DFT results

With DFT (PBEsol), we obtain for A15 IrTi<sub>3</sub> a spin moment of Ti of 0.00 μB.